Simulation summary

Calculations on a free-standing 2D crystal of CrTiI₆ in R3 (3L) with PBE+D3(BJ) yield a magnetization M of 0.50 μ_B/atom.
Calculations on full-Heusler Ru₂CrSi with DFT-PBE (remark: not the ground state) yield a magnetization M of 0.50 μ_B/atom.
Calculations on protactinium tetrabromide in I4₁/amd with HSEsol yield a magnetization M of 0.20 μ_B/atom.
With DFT-PBE, we obtain for the Fe₂Mn(0001) surface in P3̄m1 (film thickness 9.5 Å) (remark: doubtful) a magnetization M of 1.30 μ_B/atom.
Calculations on the (100) surface of La2NiS4 in I4/mmm (11.7 Å film) with PW91 yield a magnetization M of 0.11 μ_B/atom.
Calculations on Heusler Ni2MnSn in Fm-3m with DFT-PBEsol yield a magnetization M of 0.98 μ_B/atom. Measurements on it find a saturation moment per atom of 1.02 μB.
Calculations on the MnCaSi(100) surface in P4/nmm (film thickness 5.9 Å) with DFT (LDA) yield a magnetization M of 0.60 μ_B/atom.
With r2SCAN+rVV10, we obtain for Zr2CoNi3Si4 in C222 a magnetization M of 0.14 μ_B/atom.
With DFT-PBEsol, we obtain for the alpha-dicobalt silicide(100) surface (film thickness 9.6 Å) a magnetization M of 0.37 μ_B/atom.
With DFT-PBEsol, we obtain for the (100) surface of Cu2Sb-type MnAlGe in P4/nmm (7.7 Å film) a magnetization M of 0.76 μ_B/atom.
Calculations on MnKS₂ in C2/c with DFT (LDA) yield a magnetization M of 0.49 μ_B/atom.
With DFT (r2SCAN), we obtain for NiFe₂Ir in P4/mmm a magnetization M of 1.92 μ_B/atom.
Calculations on diiron arsenide in P4/nmm with DFT-PBEsol yield a magnetization M of 1.05 μ_B/atom.
With hybrid DFT (HSE06), we obtain for NiMgF₄ in Cmmm a magnetization M of 0.33 μ_B/atom.
With DFT (LDA), we obtain for the Al₂AgCo(110) surface in P4/mmm (film thickness 8.0 Å) a magnetization M of 0.00 μ_B/atom.
Calculations on the PtNi(112̄0) surface in P6̄m2 (film thickness 5.4 Å) with DFT (r2SCAN) yield a magnetization M of 0.63 μ_B/atom.